DFT results

Formula & System & Method & Remark & Result \\
\hline
OH-terminated α-cristobalite SiO$_{2}$(101) (single silanols, 4.9 OH/nm²) & reaction O-[C3H9Si]* + Ru(EtCp)2 → O-Ru(EtCp)* + [C3H9Si]EtCp (Ru(EtCp)2 = bis(ethylcyclopentadienyl)ruthenium) at a full inhibitor layer of (dimethylamino)trimethylsilane (bound by SiMe3(NMe2) + H* → SiC3H9* + C2H7N; 2.5 per nm²), less one molecule per cell,, A = 1.63 nm² per cell & ωB97M-V//r2SCAN+rVV10 & not checked against measurements; a higher saddle may lie on the way; from a constrained structure, not a true saddle & ΔE‡ relative to the separated reactants 2.92 eV; activation energy from the adsorbed state 3.85 eV \\
gaseous RhBr3⁺ & quartet, cation of: rhodium tribromide & ωB97X-D3(BJ) & a ground state's spin is unsure; the ion may have a lower form & net atomic charge of rhodium in the Hirshfeld scheme 0.50 e; min. signed Hirshfeld charge on one Br atom 0.14 e; maximum Hirshfeld partial charge among the Br atoms 0.22 e; net Hirshfeld spin population at the Rh site 1.57; minimum stockholder (Hirshfeld) spin population at an individual Br atom 0.47; highest bromine atomic spin population (Hirshfeld) 0.49 \\
low-density a-InGaZnO$_{4}$ (ρ = 4.75 g/cm³) & O atom (bonded to 1 In, 1 Ga and 1 Zn; 3.37 Å from the defect) at interstitial H (charge +1; as a hydroxyl; nearest metals Ga at 2.4 Å, In at 2.6 Å, Zn at 2.8 Å, Ga at 3.2 Å and Zn at 3.3 Å) & DFT (r2SCAN) & such values missed their lab check; a learned potential made the glass & ¹⁷O QCC (C_Q) 3.70 MHz; EFG tensor asymmetry 0.74 \\
an isolated pair of neutral Mg and Xe atoms & lowest electronic state found, classical scattering by the repulsive part of the potential, by centre-of-mass energy & scalar-relativistic MP2 & not checked against measurements & momentum transfer cross-section σ$_{mt}$ at a collision energy of 100 eV 4.23 Å²; momentum transfer cross-section σ$_{mt}$ at a collision energy of 300 eV 2.38 Å²; momentum transfer cross-section σ$_{mt}$ at a collision energy of 1000 eV 1.19 Å²; momentum transfer cross-section σ$_{mt}$ at a collision energy of 3000 eV 0.556 Å² \\